Calculated properties

When the band of the Si-O stretch of OH bonded to Si (mixed with the motion of the slab's own bonds; the lower in wavenumber of 2 such; one mode per cell) at the reacting site after the step O-SiMe3* + HfCl4 → O-HfCl3* + SiMe3Cl (earlier: SiMe3(NMe2) binds at O-H and loses NMe2 as HNMe2) on hydroxylated (101) face of α-cristobalite SiO₂ with 4.9 OH nm⁻² present as single silanols (A_cell = 1.6 nm²) is calculated with PBEsol (remark: the product may have lower forms), the average length of the stretching bonds is 1.643 Å.

We ran r²SCAN+rVV10 on rev-vdW-DF2 geometries on an ordered monolayer of the phosphonic acid C12H24F3O3P (R-PO(OH)2 → RPO3H* + H*, R = 12,12,12-trifluorododecyl, H* on a surface anion) on bare rutile SnO2(110) (remark: not checked against measurements; sensitive to the slab's thickness; a small difference, which magnifies errors; at one density or more, a proton has passed between the heads, so the equation gives their average form; at one density or more, protons moved, so the layer isn't quite the equation's product) and found that its grafting energy per additional molecule between grafting densities of 2.33 and 3.11 nm⁻² (negative = favourable) is -3.1 eV.

We ran harmonic transition-state theory on RPBE//rev-vdW-DF2 on the reaction Mo(NH2)(CO)5* → Mo(NH2)(CO)4* + CO* on Mo/N-terminated β-Mo2N(001) (remark: a ligand is bound by another atom than usual; only an estimate, as no saddle converged) and found that its log10 of the site-normalized backward rate constant in s⁻¹ at unit coverages, 300 °C is -1.9.

We ran r²SCAN-D4/SMD//B3LYP-D4 on Si-H bond oxidation of SiF₃-H by H₂O₂/HF in water (multi-step oxidation pathway, 3 extra explicit waters, 1 mol L⁻¹ pre-associated etchant) (remark: this method missed its lab check) and found that its activation free energy at 25 °C (largest rise from the reactants or any earlier minimum) is 33.2 kJ mol⁻¹ and its decadic logarithm of the Eyring–Polanyi rate per bond in s⁻¹ at 25 °C with the pre-formed etchant complex at 1 mol dm⁻³ is 7.0.

We ran r²SCAN with HSE06 band edges on a Cl substitutional on As in InAl₃As₄ (P4̄3m, #215) (ordered phase of the alloy, optimal growth conditions for incorporation, chemical potentials of -2.24 eV (Cl) and -0.78 eV (As) relative to their elemental references) (remark: not checked against measurements) and found that its E_form at the VBM (q = +2) is 0.25 eV, its E_form at the VBM (q = 0) is 2.70 eV, its E_form at the VBM (q = -2) is 7.34 eV and its energy of defect formation with the Fermi level at the gap centre is 2.40 eV.

When S on P's site next to a vacancy of P in zinc-blende InP (F-43m) (charge +1, spin 1/2, about C1 symmetry, nucleus: P with 4 In at 2.55 to 2.57 Å, 2.57 Å from the atom with the most spin) is calculated with PBEsol on HSE06 geometries (remark: this charge is never the stable one), the local spin population from Voronoi analysis is 0.058 electrons.

We ran r²SCAN on HSE06 geometries on the complex formed by an Al substitutional on Hf and a Lu substitutional on Hf in baddeleyite-type hafnium oxide (-1 charge state, S = 1/2, symmetry close to C1) (remark: this charge is never the stable one) and found that its total aluminum spin population is -0.01 electrons, its total hafnium spin population is -0.02 electrons, its total lutetium spin population is 0.01 electrons and its total oxygen spin population is 1.01 electrons.

We ran HSE06 on a Mn substitutional on Ti in anatase (titanium dioxide) (N↑ − N↓ equivalent to 4 μB at q = -1 and 5 μB at q = -2) and found that its mass-weighted atomic displacement between the relaxed -1 and -2 charge states is 2.40 amu^½ Å and its maximum displacement of any atom between the q = -1 and q = -2 geometries is 0.31 Å.

When the reaction Rh(Me-amd)(CO)2* → Rh(CO)2* + Me-amd* on Rh(111) precovered with 1.9 Me-amd per nm² (1.57 nm² cell, Me-amd: N,N'-dimethylacetamidinate) is calculated with r²SCAN+rVV10//rev-vdW-DF2 (remark: the same calculation in rev-vdW-DF2 missed its lab check on clean surfaces' barriers; the saddle has no imaginary mode on a rigid slab; the saddle is mainly another motion than the bond's breaking; the slab's lower magnetic state isn't used), the activation energy from the adsorbed reactant is 0.12 eV and the TS energy vs. gas-phase reactant is -3.89 eV.

We ran r²SCAN+rVV10//rev-vdW-DF2 on SiBr₃N(CH₃)₂ adsorbed on the TiSi₂ (131) facet terminated by silicon and titanium (C54 structure, a axis shortest, c axis longest) (remark: the same calculation in rev-vdW-DF2 missed its lab check; some starts fell apart, so it may be short-lived) and found that its ΔE_ads (negative for stable adsorption) is -1.39 eV and its E_f vs. CH₄(g), NH₃(g), SiH₄(g), HBr(g) and H₂(g) is -2.24 eV.

We ran PBEsol ΔSCF on r²SCAN+rVV10 geometries on a surface Ru atom (bonded to 6 Al and 4 Ru, and to Ru of the adsorbate; level with the adsorbate-free surface's top heavy atom) beside intact adsorbed RuCp2 on clean RuAl(110) (adsorbate coverage of 1.00 per nm²) (remark: its lab check passed, but had no case like this; partly dissociated, with a bond stretched by over 18%; its calibration, in a metal, may not carry over; at best metastable, as a reacted form is lower) and found that its Ru 3d5/2 core-level binding energy relative to E_F (calibrated against one experimental peak) is 278.87 eV.

When the reaction MoH2Cp2* + O* → MoH2(Cp)* + cyclo[CH(O)CHCHCHCH]* on Mo(111) is calculated with rev-vdW-DF2 (remark: the barrier may be far too high, as the path may not begin at the reactant's lowest pose; DFT didn't follow the whole path), the molybdenum-carbon distance in the activated complex (bond being broken) is 3.04 Å, the TS C···O distance (bond formation) is 1.82 Å, the absolute value of the transition-state imaginary frequency, frozen slab is 430 cm-1, the net Bader charge of the adsorbate at the transition state is -2.52 e and the ΔZPE‡ (forward) is -0.02 eV.

We ran LAK with a full core hole on r²SCAN geometries on an O atom (neighbours Zn at 1.95 Å (which has 3 O), Zn at 1.95 Å (4 O), In at 2.08 Å (5 O); 3.38 Å from the defect) at an O vacancy (charge 0; the missing O was bonded to 1 In, 1 Ga and 2 Zn; nearest metals In at 1.9 Å, Zn at 2.0 Å, Zn at 2.2 Å, Ga at 2.3 Å and Zn at 3.6 Å) in low-density a-InGaZnO₄ model with ρ = 5.53 g·cm⁻³ (broadened by 1 eV, energy scale aligned to the experimental peak of ZnO) (remark: not checked against measurements; a learned potential made the glass) and found that its O K-edge absorption cross section at the 1st of 3 peaks is 0.73 Mb, its maximum cross-section σ_max of O K-edge absorption peak 2 of 3 is 0.85 Mb and its photoabsorption cross-section σ at the 3rd of 3 O K-edge peaks is 0.37 Mb.

We ran BEEF-vdW on rev-vdW-DF2 geometries on an ordered monolayer of the thiol C6H6S (R-SH → RS* + ½ H2, R = phenyl) on bare Ru(0001) substrate (remark: not checked against measurements; a small difference, which magnifies errors; at one density or more, a ring has leant over, and binds through its carbons) and found that its grafting energy per additional molecule between grafting densities of 3.17 and 3.97 nm⁻² (negative = favourable) is -2.2 eV and its grafting energy per additional molecule between grafting densities of 3.97 and 4.54 nm⁻² (negative = favourable) is -2.8 eV.

We ran HSE06 on r²SCAN geometries on a Ga atom (bonded to 4 O; 3.80 Å from the defect) at an O vacancy holding one H (charge +1; as H on metal; the missing O was bonded to 1 In and 2 Ga; nearest metals Ga at 1.7 Å, In at 2.0 Å, Ga at 2.6 Å, Ga at 3.3 Å and In at 3.4 Å) in amorphous In-Ga oxide (In:Ga = 1:2) (remark: such values missed their lab check; a learned potential made the glass) and found that its ⁷¹Ga C_Q is 9.8 MHz.

We ran HISS on C in an interstitial position in zinc blende gallium arsenide (F4̄3m, #216) (N↑ − N↓ equivalent to 2 μB at q = 0 and 1 μB at q = -1) (remark: the spin is unsure; such values missed their lab check) and found that its reorganisation energy λ for q = 0, starting at the q = -1 equilibrium geometry is 0.42 eV and its reorganisation energy λ for q = -1, starting at the q = 0 equilibrium geometry is 0.48 eV.

When Ni_i at a pure-edge threading dislocation with b = 1/3⟨11-20⟩ in silicon carbide (P6₃mc, #186) (polytype 4H, 1/3⟨11-20⟩(11̄00) slip system, ξ = [0001], minimum-energy core among those found, linear defect density of 1 per 10.1 Å) is calculated with dielectric-dependent r²SCAN hybrid on r²SCAN geometries (remark: the same calculation in r2SCAN missed its lab check in Si; the clean core has a lower form, which was corrected for; may not be converged with the cell's size; a better reconstructed core would probably bind less), the defect–dislocation interaction energy at defect charge q = 0, with attraction counted as positive is 6.57 eV.

We ran PBEsol ΔSCF on r²SCAN+rVV10 geometries on a C atom (bonded to 3 H, and to Ir of the surface) of intact adsorbed CH3 on Ir(111), with a quarter layer of O in fcc hollows (2×2) (coverage 0.98 per nm²) and found that its C 1s core-level binding energy relative to E_F (calibrated against one experimental peak) is 282.52 eV.

When the reaction H(g) + SiH3* → SiH2* + H2(g) (abstraction by a radical) at a surface C atom on otherwise H-covered diamond(001)-2×1 (a neighbouring C bears H, 1.01 nm² cell) is calculated with r²SCAN+rVV10, the ΔE_ZPE of adsorption, prior to reaction is 0.02 eV and the ΔZPE of reaction (separated reactants → separated products) is 0.01 eV.

When a Ga atom (bonded to 4 O; 3.69 Å from the defect) at an O vacancy holding two H (charge +2; as one H on metal and a hydroxyl; the missing O was bonded to 4 In; nearest metals In at 2.1 Å, In at 2.5 Å, In at 2.6 Å, In at 3.1 Å and In at 3.7 Å) in amorphous InGaZnO_x (In/Ga/Zn molar ratio 3/1/1) is calculated with HSE06 on r²SCAN geometries (remark: such values missed their lab check; a learned potential made the glass; the sign means little, as η is near 1), the ⁷¹Ga C_Q is -23.5 MHz.

When the band of the bend of OH bonded to two Al (mixed with the bend of OH bonded to two Al and Ru; the lower in wavenumber of 2 such; one mode per cell) at the reacting site after the step O-H* + Ru(EtCp)2 → O-Ru(EtCp)* + EtCpH on hydroxylated α-Al₂O₃(0001) (15.3 bridging OH/nm²) (A_cell = 1.4 nm²) is calculated with r²SCAN+rVV10 (remark: such values missed their lab check in r2SCAN+rVV10; the product may have lower forms; less sure, as it couples to atoms that were held), the harmonic normal-mode frequency is 595 cm-1.

When Ga on Al's site next to a vacancy of Al in wurtzite AlN (P63mc) (net spin 2 μB at charge +1 and 3 μB at charge 0) is calculated with r2SCAN (remark: may be a broken-symmetry spin state; such values missed their lab check), the reorganisation energy λ for q = +1, starting at the q = 0 equilibrium geometry is 0.39 eV, the S_HR in charge state +1, from the geometry of charge state 0 is 5.7, the effective phonon frequency ħΩ for charge state +1 in the +1/0 configuration coordinate diagram is 49 meV, the reorganisation energy λ for q = 0, starting at the q = +1 equilibrium geometry is 0.40 eV, the S_HR in charge state 0, from the geometry of charge state +1 is 5.8 and the effective phonon frequency ħΩ for charge state 0 in the +1/0 configuration coordinate diagram is 50 meV.

We ran PBEsol on diffusion of the interstitial N along the (211) twin boundary in C11b MoSi2 (remark: not checked against measurements) and found that its point-defect segregation energy from bulk MoSi₂ (negative if exothermic) is -1.92 eV.

We ran HSE06 on r²SCAN geometries on an O atom (bonded to 3 In; 3.15 Å from the defect) at interstitial H (charge -1; as H on metal; nearest metals In at 1.9 Å, In at 2.8 Å, In at 2.8 Å, In at 3.1 Å and In at 3.5 Å) in amorphous-phase In₂O₃ (remark: such values missed their lab check; a learned potential made the glass; usually not the lowest form at this charge; the sign means little, as η is near 1) and found that its ¹⁷O C_Q is 3.89 MHz.

When Bi diffusion via vacancies in IrAl (Pm3̄m, #221) (substitutional on the Ir site, paired with V_Ir) is calculated with optB86b-vdW on r²SCAN geometries (remark: not checked against measurements; may not be converged with the cell's size), the vacancy–solute binding energy, positive for attraction is 0.34 eV.

We ran r²SCAN on HSE06 geometries on the complex formed by an As substitutional on N and a Zn substitutional on Ga in wurtzite gallium nitride (P6₃mc, #186) (charge 0, spin 1/2, about Cs symmetry, nucleus: Ga with 4 N at 1.93 to 1.95 Å, 5.0 Å from the atom with the most spin, mean of 2 alike) (remark: the isotropic part lacks core polarization; in a test radical the isotropic part was over 25% off the all-electron value) and found that its A_iso(⁶⁹Ga) is 11.1 MHz and its ⁶⁹Ga anisotropic hyperfine parameter b (A∥ = a + 2b) is 2.23 MHz.

We ran r²SCAN on HSE06 geometries on a Bi substitutional on Si in beta-silicon nitride (P6₃/m, #176) (charge -2, spin 1/2, about Cs symmetry, nucleus: N with 3 Si at 1.73 to 1.77 Å, 3.06 Å from the atom with the most spin, mean of 2 alike) (remark: in a test radical the isotropic part was over 25% off the all-electron value) and found that its a_iso(¹⁴N) is 7.05 MHz and its ¹⁴N dipolar HFCC A_dip (A∥ = A_iso + 2A_dip) is 1.33 MHz.

When F (interstitial) at the commensurate heterointerface of NiAl(110) with the N-terminated (0001̄) surface of wurtzite AlN (lowest-energy interstitial position, area per solute 0.93 nm², commensurate at 8:11 surface cells, twist angle of 12.4°, in-plane strains of 3.7% and -2.7% in AlN) is calculated with r2SCAN (remark: not checked against measurements; an idealized interface, with no sites tried inside the AlN), the E_seg relative to a bulk NiAl interstitial site (negative = bound) is -3.78 eV.

When the exchange reaction AlH₂F(g) + SiH₄(g) → AlH₃(g) + SiH₃F(g) is calculated with PW6B95-D3(BJ)//ωB97X-D3(BJ) (remark: not checked against measurements; the saddle lies below the separated products), the 298 K activation enthalpy for the singlet channel measured from the separated-reactant asymptote is 44.4 kJ mol⁻¹.

When an In atom (bonded to 5 O; 3.98 Å from the defect) at an O vacancy (charge +2; the missing O was bonded to 1 In and 2 Ga; nearest metals Ga at 2.6 Å, In at 2.6 Å, Ga at 2.8 Å, Ga at 3.0 Å and Ga at 3.2 Å) in amorphous InGaZnO_x (In/Ga/Zn molar ratio 1/4/1) is calculated with r2SCAN (remark: not checked against measurements; a learned potential made the glass; without the cell's charged background, about 0.2 eV higher per unit of positive charge; with the core hole its sign may differ), the ΔE_B(In 1s, initial state) with respect to the pristine-film In average is -0.33 eV and the initial-state In 1s core-level shift (CLS) from the same atom's binding energy in the pristine structure is 0.03 eV.

When an H atom (neighbours Zn at 1.61 Å (which has 3 O), In at 2.04 Å (6 O); nearest O at 2.47 and 2.65 Å) at interstitial H (charge -1; as H on metal; nearest metals Zn at 1.6 Å, In at 2.0 Å, In at 2.7 Å, Zn at 2.7 Å and Zn at 2.8 Å) in a-In-Zn-O (cation ratio In:Zn = 1:1) is calculated with LAK on r²SCAN geometries (remark: such values missed their lab check, which had only other elements; a learned potential made the glass; usually not the lowest form at this charge; includes a lasting rearrangement of the glass), the C_Q(²H) is 0.069 MHz and the η_Q is 0.21.

We ran LDA on r²SCAN+rVV10 geometries on a shorted FeCAP made of (001)-oriented Pca21 Hf₀.₅Zr₀.₅O₂ and W(110) electrodes (N = 8 cation planes, ordered solid solution, bcc W coherently strained to the film, abrupt single-domain slab, P measured from cubic Fm-3m fluorite, one monolayer of Ta in place of the top electrode's first plane, polarized toward the top interface) (remark: not checked against measurements) and found that its change of the top interface's conduction-band barrier relative to the unmodified interface is -0.54 eV.